DFT results

tetragonal Mg3TaPt12 (P4/mmm)
functional: r²SCAN
ρ_calc: 17.68 g cm⁻³
energy relative to competing phases: 4 meV atom⁻¹
cohesion energy: 5.75 eV per atom
density of states at the Fermi level: 0.71 per eV per atom

rhombohedral Ca4S3 (R-3m)
functional: optB86b-vdW
ρ_calc: 2.39 g cm⁻³
energy relative to competing phases: 42 meV atom⁻¹
density of states at the Fermi level: 0.23 per eV per atom

monoclinic Zn2SnSiN4 (Pc)
functional: r²SCAN
ρ_calc: 5.88 g cm⁻³
energy relative to competing phases: 12 meV atom⁻¹
cohesion energy: 4.27 eV per atom

PbBr2 (P-3m1)
functional: r²SCAN+rVV10
ρ_calc: 5.76 g cm⁻³
energy relative to competing phases: 40 meV atom⁻¹
cohesion energy: 3.02 eV per atom
observed: PbBr2 (Pnma): density = 6.66 g/cm³ (given as specific gravity), cohesive energy = 167.6 kcal/mol, or 2.423 eV per atom (298 K)

perovskite NdCu3Mn4O12 (Im-3)
functional: r²SCAN
ρ_calc: 6.45 g cm⁻³
energy relative to competing phases: -4 meV atom⁻¹
density of states at the Fermi level: 0.20 per eV per atom

trigonal ZrTeS (P3m1)
functional: r²SCAN+rVV10
ρ_calc: 5.15 g cm⁻³
energy relative to competing phases: 7 meV atom⁻¹
cohesion energy: 5.27 eV per atom

TlAg7Zn16Ga8S32 (I-42m)
functional: r²SCANh
ρ_calc: 4.47 g cm⁻³
energy relative to competing phases: 36 meV atom⁻¹

monoclinic Hg8Cd7NiO16 (C2/m)
functional: HSE06
ρ_calc: 8.71 g cm⁻³
energy relative to competing phases: 12 meV atom⁻¹